Simulation summary

NbMo6 [R-3], neutral Nb monovacancy (VNb), 35 atoms/cell by HSE12 -> density of states within about 0.4 eV of the Fermi level 0.424 states/eV per atom